Calculated properties

compound, space group, system, method, density of states within about 0.4 eV of the Fermi level [states/eV per atom]
NbSiC₂, P3m1, "under biaxial strain of +1.6% in the (0001) plane, other dimensions fixed", LDA, 0.365